K2Tl2S3 (space group C2/m) / r2SCAN+rVV10 shifted to the HSE06 gap / direct absorption at 589 nm 57 per μm
Ag3MnF7 (space group Cm) / r2SCAN+U shifted to the HSE06 gap / direct absorption at 589 nm 16 per μm
CsAg2F6 (space group R-3) / r2SCAN shifted to the HSE06 gap / direct absorption at 589 nm 0.00 per μm
Nb2O2F3 (space group C2/c) / r2SCAN shifted to the HSE06 gap / direct absorption at 589 nm 14 per μm
RbMnAsO (space group Pmc2_1) / r2SCAN shifted to the HSE06 gap / direct absorption at 589 nm 42 per μm
NaNbS2 (space group P63/mmc) / r2SCAN shifted to the HSE06 gap / direct absorption at 589 nm 21 per μm
UI2Cl (space group Cmcm) / r2SCAN+rVV10 shifted to the HSE06 gap / direct absorption at 589 nm 11 per μm
NaAlH2 (space group Pm) / r2SCAN shifted to the HSE06 gap / direct absorption at 589 nm 21 per μm
MgCr2O2(PO4)2 (space group P-1) / r2SCAN+U shifted to the HSE06 gap / direct absorption at 589 nm 22 per μm
Pu2Cl2F3 (space group C2/m) / r2SCAN shifted to the HSE06 gap / direct absorption at 589 nm 33 per μm
C8H6O2N2S4 (space group P-1) / r2SCAN+rVV10 shifted to the HSE06 gap / direct absorption at 589 nm 19 per μm
Sr2N2S (space group C2/c) / r2SCAN shifted to the HSE06 gap / direct absorption at 589 nm 9.8 per μm